DFT results

HSE06 run on CdTe [Pnma], (001) facet, 11.5 Å film finished: E_vac − E_CBM = 3.8 eV [experimental value: CdTe (zinc blende, F-43m): electron affinity = 4.3 eV]
r²SCAN run on rock-salt SrS [Fm-3m], (110) surface, 6.3 Å film finished: E_vac − E_CBM = 2.1 eV
HSE12s+SOC run on Sb2AsSe2 [C2/m], 2D sheet, 2 layers finished: calculated minimum direct band gap = 0.916 eV
MEAM (force field) run on Ca3Mg4 [P6_3/m] finished: volume = 30 Å^3/atom
GAM run on HgP2 [Pna2_1] finished: average electronic part of the relative permittivity = 11.26, long-wavelength refractive index n_∞ averaged over polarisation directions = 3.355
r2SCAN+SOC run on Au3Ag2 [I4/mmm], (110) facet, 4.0 Å film (remark: doubtful: it includes the strain energy of another functional's geometry) finished: γ_surf = 1.1 J/m2
HSE06 run on Na2MnGeO4 [Pc], Fe at the Mn position, 1 in 4 finished: calculated energy gap between occupied and unoccupied states = 1.814 eV, net μ_spin per cell = 19 μB, largest on-site spin moment = 4.252 μB
r2SCAN+rVV10 run on Zr3GeO8 [I-42m], Fe at the Ge position, 1 in 4 finished: net μ_spin per cell = 4 μB, largest on-site spin moment = 3.180 μB
TASK run on CaLa3Pd12 [P4/mmm], neutral interstitial B atom, 32-atom cell finished: average DOS within approximately ±0.4 eV of the Fermi level = 0.237 states/eV per atom
r²SCAN run on KB3S5 [P1], Ga at the B position (site 2 of 3), 1 in 12 finished: calculated widest band gap in the vicinity of the Fermi level = 2.902 eV, calculated energy gap between occupied and unoccupied states = 2.902 eV
HSE06 run on Pd5Te [C2/m] finished: calculated VBM–CBM gap = 0.0 eV [experimental value: Pd5Te (phase not stated): band gap = 0 eV (a metal, no gap)]
HISS run on Nb2MnSi2 [P4/mbm], (100) facet, 12.6 Å film (remark: not the ground state) finished: average DOS within approximately ±0.2 eV of the Fermi level = 0.297 states/eV per atom, spin polarisation near the Fermi level = 34.53 %, largest on-site spin moment = 4.311 μB
r²SCAN run on NbO2 [Pnma] finished: calculated VBM–CBM gap = 0.0 eV [experimental value: NbO2 (I41/a): band gap = 0.88 eV]
LDA run on TaMo2SnS8 [P-6m2], neutral vacant Mo site, 36-atom cell finished: average DOS within approximately ±0.4 eV of the Fermi level = 0.288 states/eV per atom
r²SCAN run on La5Ga4Al [P4/mmm], (110) facet, 10.5 Å film finished: γ_surf = 0.9 J/m2
HSE06+D3(BJ) run on Hf3ZrSeTe7 [Cm], 2D sheet, 1 layer finished: VBM depth below vacuum = 4.9 eV